Computed values

hybrid DFT (HSE06) predicts that tetragonal CuRhCoMo (space group I-4m2) has a transverse speed of sound in a polycrystal of 3.118 km/s and an elastic Debye temperature of 447.6 K. DFT (r2SCAN) predicts that monoclinic ordered LaAl0.25Ga0.75 (space group C2/m) has a transverse speed of sound in a polycrystal of 2.354 km/s and an elastic Debye temperature of 264.0 K. DFT-PBEsol gives hexagonal GaInFe6B (space group P-6) a transverse speed of sound in a polycrystal of 2.660 km/s and an elastic Debye temperature of 388.9 K. DFT-PBEsol predicts that orthorhombic Sc2S2Se (space group Immm) has a transverse speed of sound in a polycrystal of 3.214 km/s and an elastic Debye temperature of 378.9 K.